DFT results

saddle point for the gas-phase Pt(OH)F5 + H2O → Pt(OH)2F4 + HF protonolysis reaction, step 2 of the 2-step triplet mechanism by ωB97X-D3(BJ) => magnitude of the imaginary frequency 149 cm-1, total Hirshfeld charge on the first reactant's atoms -0.23 e, net spin population on the first reactant's atoms 1.01
transition state of the gas-phase ligand exchange MoO2(acac)2 + AlCl3 → MoO2(acac)Cl + Al(acac)Cl2, singlet path; acac: acetylacetonate by ωB97X-D3(BJ) => magnitude of the imaginary frequency 61 cm-1, total Hirshfeld charge on the first reactant's atoms 0.26 e
the transition state of the gas-phase addition Ta((CH3)3CN)(N(CH3)2)3 + Si2H6 → Ta(SiH3NC(CH3)3)(N(CH3)2)3(SiH3), singlet path by ωB97X-D3(BJ) => magnitude of the imaginary frequency 238 cm-1, Ta-Si distance (additional bond between the two reactants) 2.82 Å, Ta-Si Mayer bond order (additional bond between the two reactants) 0.28, Ta-H distance (shorter additional bond between the two reactants) 2.18 Å, Ta-H Mayer bond order (shorter additional bond between the two reactants) 0.23, Ta-H distance (longer additional bond between the two reactants) 2.34 Å
transition state for the gas-phase ligand-exchange reaction GaF3 + SiCl4 → GaClF2 + SiCl3F, S = 0 pathway by ωB97X-D3(BJ) => magnitude of the imaginary frequency 75 cm-1, total Hirshfeld charge on the first reactant's atoms -0.06 e
gas-phase transition state leading from RhCl(CO) and PH3 to the oxidative-addition product RhH(PH2)Cl(CO), S = 0 pathway by ωB97X-D3(BJ) => magnitude of the imaginary frequency 653 cm-1, total Hirshfeld charge on the first reactant's atoms -0.12 e
the transition state of the gas-phase ligand exchange Si(CH3)3(N(CH3)2) + GeH4 → SiH(CH3)2(N(CH3)2) + GeH3CH3, singlet path by ωB97X-D3(BJ) => magnitude of the imaginary frequency 424 cm-1, Si-Ge distance (additional bond between the two reactants) 2.77 Å, Si-Ge Mayer bond order (additional bond between the two reactants) 0.29, total Hirshfeld charge on the first reactant's atoms -0.03 e
transition state of the gas-phase protolysis Sc(MeCp)3 + HI → Sc(MeCp)2I + MeCpH, singlet path; MeCpH: 1-methylcyclopentadiene by ωB97X-D3(BJ) => magnitude of the imaginary frequency 81 cm-1, total Hirshfeld charge on the first reactant's atoms -0.05 e
transition state of the gas-phase insertion TaH3Cp2 + SiHCl → TaH2(SiH2Cl)Cp2, S = 0 pathway by ωB97X-D3(BJ) => magnitude of the imaginary frequency 212 cm-1, total Hirshfeld charge on the first reactant's atoms 0.39 e
the transition state of the gas-phase ligand exchange BH2CH3 + SiH4 → BH3 + SiH3CH3, singlet path by ωB97X-D3(BJ) => magnitude of the imaginary frequency 221 cm-1, B-Si distance (additional bond between the two reactants) 2.27 Å, B-Si Mayer bond order (additional bond between the two reactants) 0.33, total Hirshfeld charge on the first reactant's atoms -0.07 e
transition state for the gas-phase ligand-exchange reaction SnCl4 + SiF4 → SnCl3F + SiClF3, S = 0 pathway by ωB97X-D3(BJ) => magnitude of the imaginary frequency 48 cm-1, total Hirshfeld charge on the first reactant's atoms 0.20 e
transition state of the gas-phase ligand exchange Pt(acac)2 + SiCl4 → Pt(acac)Cl + SiCl3OC(CH3)(CHC(CH3)(O)), singlet path, step 2 of 2; acac: acetylacetonate by ωB97X-D3(BJ) => magnitude of the imaginary frequency 26 cm-1, total Hirshfeld charge on the first reactant's atoms 0.19 e
the transition state of the gas-phase silylation CrO2Cl2 + Si2Cl6 → CrO2(SiCl3)Cl + SiCl4, singlet path by ωB97X-D3(BJ) => magnitude of the imaginary frequency 129 cm-1, Cr-Si distance (additional bond between the two reactants) 2.73 Å, Cr-Si Mayer bond order (additional bond between the two reactants) 0.36, total Hirshfeld charge on the first reactant's atoms -0.11 e